DFT results

RbZnP (112̄0) (#194), 6.1 Å film / HSE06 hybrid DFT / conduction band minimum below the vacuum level 2.31 eV
Bi₂SSe₂, neutral selenium vacancy (3-fold site) in a sheet, 35-atom cell / DFT-LDA (remark: doubtful) / conduction band minimum below the vacuum level 5.37 eV
ZnBr2, sheet / DFT-LDA / conduction band minimum below the vacuum level 3.66 eV
indium monophosphide, film, in (110) orientation,, about 10 Å thick, with Sb for the outermost P / HISS+SOC / conduction band minimum below the vacuum level 3.88 eV